[r2SCAN] ordered Co2VSi0.5Ge1.5 in Amm2: mass density = 7.169 g cm⁻³, mean nearest-neighbour distance = 2.340 angstrom, lattice parameter a = 5.222 angstrom, unit-cell parameter b = 5.211 angstrom, c = 9.934 angstrom, mean nearest-neighbour (NN) distance of silicon for a coordination number of 5 = 2.228 angstrom